DFT results

According to HSE06, BaScAuTe₃ (Cmcm, orthorhombic) (-2.4% (001) biaxial strain) has an average volume per atom of 29.4 Å^3/atom.
According to PBEsol, MnAgTl₂Te₄ (I4̄2m, tetragonal) has an average volume per atom of 34.1 Å^3/atom.